r2SCAN+rVV10 gives a random alloy of Cd0.875Cr0.125Se [P63mc] an average Cd–Se nearest-neighbor distance of 2.64 Å and an average Cr–Se nearest-neighbor distance of 2.52 Å.
r2SCAN+rVV10 gives the (10-14) surface of GeAs4Se7 [P-3m1] (ending in Se over Se and GeAs4Se3) a calculated energy gap at the surface of 0.53 eV.
HSE06 hybrid DFT gives a substitutional vanadium impurity at the Y site in monoclinic BiYSe3 [P2_1/m] a (0/1−) defect level above the top of the valence band of 0.95 eV and a (0/1−) defect level below the bottom of the conduction band of 0.97 eV.
DD-RSH-CAM predicts that a substitutional Ge impurity at the As site in monoclinic BeAs2 [C2/c] (crystallographic site 8f, atomic coordinates (0.24, 0.31, 0.25)) has a (0/1−) defect level above the top of the valence band of 0.03 eV and a (0/1−) defect level below the bottom of the conduction band of 0.98 eV.
r2SCAN meta-GGA predicts that the (001) surface of SrCa3Sn2 [Pmc21] (ending in Sr over Ca, from the bulk band edges) has an E_vac − E_VBM of 2.2 eV.
r2SCAN meta-GGA predicts that the random-alloy phase of Pd0.5Al0.5F3 [R-3c] has an atomic volume of 12 Å^3/atom.
HSE06 hybrid DFT predicts that a substitutional Al impurity at the Ti site in monoclinic TiBa2S4 [P2_1/m] has a (1+/1−) defect level above the top of the valence band of 0.93 eV and a (1+/1−) defect level below the bottom of the conduction band of 2.37 eV.
DD-RSH-CAM predicts that S vacancy in Ag2MgSiS4 [I-4] has a (2+/0) defect level above the top of the valence band of 1.29 eV, a (2+/0) defect level below the bottom of the conduction band of 2.33 eV, a (0/1−) defect level above the top of the valence band of 3.15 eV and a (0/1−) defect level below the bottom of the conduction band of 0.48 eV.
r2SCAN+rVV10 with HSE06 band edges predicts that monoclinic Sr4SeS3 [C2/m] has a p-type Fermi-level pinning energy relative to the valence band maximum of -0.37 eV and an n-type Fermi-level limit below the conduction band edge of -1.43 eV.
r2SCAN with HSE06 band edges predicts that a vanadium vacancy in epsilon-V4Ag2O11 (chemical potentials from equilibrium with the compound's decomposition products, position 4i, (x, y, z) = (0.15, 0, 0.15)) has a defect formation energy E^f for a mid-gap Fermi level of 4.04 eV.
HSE06 hybrid DFT gives a (0 0 1)-oriented orthorhombic InSbP4O14 surface [Pna2_1] (outermost layer O, subsurface O and O, from the bulk band edges) an electron affinity (EA) of 5.9 eV.
r2SCAN+rVV10 with HSE06 band edges gives Sr on Ag's site in AgIn5Se8 [P-42m] (in the growth that favours it most) a defect formation energy E^f for a mid-gap Fermi level of 1.07 eV.